{"formula": "amorphous phase of In-Ga-Zn-O with 2:1:3 cation stoichiometry", "case": "O atom (bonded to 4 In at 2.13 to 2.25 Å), defect-free, melt-quenched sample 1", "xc": "DFT (r2SCAN)", "remark": "such values missed their lab check; a learned potential made the glass", "nuclear quadrupole coupling constant C_Q of ¹⁷O [MHz]": -1.60, "electric field gradient asymmetry parameter": 0.87}
{"formula": "gas-phase dissociative ionization e⁻ + SiF(NHMe) → Si(NHMe) + F⁺ + 2 e⁻", "xc": "r2SCAN-D4//ωB97X-D3(BJ)", "remark": "not checked against measurements", "thermochemical threshold Eth(0 K) [eV]": 23.72}
{"formula": "MoF6 adsorbed on hydroxylated anatase TiO2(001), with 4.7 terminal OH per nm²", "case": "coverage 0.78 per nm², intact", "xc": "r2SCAN+rVV10", "remark": "the real surface's reconstruction is left out; at best metastable, as a reacted form is lower in r2SCAN+rVV10", "length of the shortest adsorbate-to-surface F-Ti bond [Å]": 2.03, "length of the shortest adsorbate-to-surface Mo-O bond [Å]": 1.87, "length of the shortest O-H···F H-bond, measured from the surface H atom to the acceptor [Å]": 1.95, "largest Δd(Mo-F) on adsorption [Å]": 0.233}
{"formula": "tantalum dihydride", "sg": "Fm-3m", "case": "r2SCAN-optimized geometry", "xc": "hybrid DFT (HSE06)", "Sharvin conductance per unit area through the (001) plane [×10¹⁵ S/m²]": 1.03, "Sharvin conductance per unit area through the (110) plane [×10¹⁵ S/m²]": 0.993, "Sharvin conductance per unit area through the (111) plane [×10¹⁵ S/m²]": 0.999}